Q: What does DFT (r2SCAN) give for MnFe2Ru (space group P4/mmm)?
A: The magnetic moment is 0.59 μB per atom.

Q: What does DFT (r2SCAN) give for Ni4SrSi (space group Pnma, orthorhombic)?
A: The density is 6.53 g/cm³, the energy above competing phases is 110 meV/atom, the cohesive energy is 4.41 eV/atom and the states at Fermi level is 0.76 per eV per atom.

Task: estimate the DFT (r2SCAN) result for Ir2Co (space group P63mc, hexagonal).
Answer: spin polarisation of a current along its best direction 0.00 %, largest altermagnetic splitting 0.37 eV, mean altermagnetic splitting 0.041 eV and lead of the best altermagnetic order over the best other 12.9 meV per magnetic atom

Task: estimate the DFT (r2SCAN) result for TaRuO5 (space group Pbam, orthorhombic).
Answer: bulk modulus 207 GPa

Task: estimate the DFT (r2SCAN) result for cubic Ti2MgO4 (NSP calculation).
Answer: volume 10.8 Å³ per atom

Task: estimate the DFT (r2SCAN) result for CdTb2Ge2(301) (space group P4/mbm, tetragonal).
Answer: surface energy 1.20 J/m²

Task: estimate the r2SCAN+U result for MoNiO3 (space group P21/m, monoclinic) (remark: the magnetic order is undecided).
Answer: magnetic moment 0.40 μB per atom

Q: What does r2SCAN+rVV10 give for Co4HgTe4 (space group I4/mmm, tetragonal)?
A: The volume is 22.7 Å³ per atom.

Task: estimate the r2SCAN+rVV10 result for BeZn2Se3 (space group Cc, monoclinic).
Answer: density 5.08 g/cm³, energy above competing phases 10 meV/atom and cohesive energy 3.41 eV/atom

Q: What does r2SCAN+rVV10 give for MoAu2Pd2Te5 (space group Cmcm, orthorhombic)?
A: The magnetic moment is 0.00 μB per atom.

Task: estimate the r2SCAN+U result for NiBaO2 (space group Cmcm, orthorhombic).
Answer: magnetic moment 0.00 μB per atom

Task: estimate the hybrid DFT (HSE06) result for ZnGe(NH3)2(NH)S2 (space group R3).
Answer: volume 20.2 Å³ per atom